DFT results

| Formula | System | Theory | Remark | Result |
|---|---|---|---|---|
| zinc monoxide (ZnO) | antimony dopant on a zinc site, charge +2, spin 1/2, about C3v symmetry, nucleus: Sb with 4 O at 1.99 Å, part of the defect and with the most spin | r2SCAN on HSE06 geometries | this charge is never the stable one | electric quadrupole coupling eQV_zz/h of the antimony-121 nucleus -27.8 MHz; spin-up minus spin-down electron count in the atom's Voronoi cell 0.216 electrons |
| Hf₀.₅Zr₀.₅O₂ (polar orthorhombic, No. 29) doped with Y and Ta on 6.25% and 6.25% of the cation sites respectively | (001) film, equibiaxial strain -2%, one SQS realization, cell contents Hf₁₄Zr₁₄Y₂Ta₂O₆₄ | DFT (PBEsol) | not checked against measurements | average clamped static dielectric constant 23.1; ε_zz^S (static, z along the film normal) 24.1; ⟨ε_∞⟩ 5.35; static dielectric tensor component ε_11 at fixed strain, with 1 along the long axis a 20.3; κ along b (static, fixed strain) 24.8; static relative permittivity ε_r along the polar c-axis at constant strain 24.1 |